Compound & Symmetry & Theory & Remark & Bulk over shear modulus & Longitudinal sound speed [km/s] & Transverse sound speed [km/s] & Mean sound speed [km/s] & Debye temperature [K] & Minimum lattice thermal conductivity [W/(m K)] \\
\hline
AuZnF6 & P21/c & r2SCAN & - & 1.57 & 3.18 & 1.87 & 2.07 & 259 & 0.68 \\
CrInF6 & R-3 & r2SCAN+U & - & 0.95 & 4.03 & 2.67 & 2.92 & 369 & 0.94 \\
Ti3Y4O12 & P-1 & r2SCAN & - & 2.33 & 6.79 & 3.55 & 3.97 & 507 & 1.4 \\
Al8Ag4Ca & I4/mmm & r2SCAN & metallic, and in good metals electrons carry most of the heat & 1.76 & 5.62 & 3.19 & 3.55 & 407 & 0.99 \\
TaTi2Mg3N6 & C2/m & r2SCAN & metallic, and in good metals electrons carry most of the heat & 1.31 & 8.62 & 5.30 & 5.85 & 808 & 2.3 \\
Zn3Au4AgBa2 & P-4m2 & r2SCAN & metallic, and in good metals electrons carry most of the heat & 4.14 & 2.98 & 1.27 & 1.44 & 150 & 0.38 \\
C22H24N2O6 & P-1 & r2SCAN+rVV10 & - & 2.35 & 3.97 & 2.07 & 2.31 & 343 & 1.1 \\
AuPd2Sr8 & C2/m & r2SCAN & metallic, and in good metals electrons carry most of the heat & 2.29 & 2.84 & 1.49 & 1.67 & 143 & 0.27 \\
Fe6Ta5Hf2 & R-3m & r2SCAN & metallic, and in good metals electrons carry most of the heat & 1.95 & 4.60 & 2.54 & 2.83 & 339 & 0.88 \\
Ba2SrB2O6 & C2/m & r2SCAN & - & 2.39 & 5.07 & 2.63 & 2.94 & 357 & 0.96 \\
Sn2Y5Sb2 & Cmce & r2SCAN+rVV10 & metallic, and in good metals electrons carry most of the heat & 1.92 & 4.30 & 2.38 & 2.65 & 260 & 0.54 \\
Sr6Fe5O15 & P1 & r2SCAN+U & - & 1.92 & 5.74 & 3.18 & 3.54 & 445 & 1.2 \\
FeSeO4F & C2/c & r2SCAN+U & - & 1.44 & 5.32 & 3.19 & 3.53 & 449 & 1.2 \\
Ni2Ti3Si3 & Cmcm & r2SCAN & metallic, and in good metals electrons carry most of the heat & 1.91 & 7.51 & 4.17 & 4.65 & 581 & 1.6 \\
CuSn4 & I4/mmm & r2SCAN & metallic, and in good metals electrons carry most of the heat & 4.09 & 3.36 & 1.44 & 1.63 & 166 & 0.41 \\
MnW8 & I4/mmm & r2SCAN & metallic, and in good metals electrons carry most of the heat & 2.15 & 5.04 & 2.70 & 3.02 & 359 & 0.93 \\